At the optB88-vdW on rev-vdW-DF2 geometries level, an ordered monolayer of the phosphonic acid C11H25O4P (R-PO(OH)2 → RPO3H* + H*, R = 11-hydroxyundecyl, H* on a surface anion) on clean rutile SnO$_2$(110) (coverage 4.66 molecules nm⁻², 2 per surface cell) (remark: this kind of calculation missed its lab check; sensitive to the slab's thickness; such changes were mostly too negative; not every molecule is bonded to the surface; a proton has passed between the heads, so the equation gives their average form) shows a change in work function on coating (the step in the vacuum level, with no band bending) of -1.01 eV.
According to BEEF-vdW on rev-vdW-DF2 geometries, an ordered monolayer of the alcohol C4H10O (R-OH → RO* + H*, R = butyl, H* on a surface anion) on bare MgO(100) (3.79 molecules per nm², 1 per cell) (remark: this kind of calculation missed its lab check; such changes were mostly too negative; protons moved, so the layer isn't quite the equation's product) has a change in work function on coating (the step in the vacuum level, with no band bending) of -0.36 eV.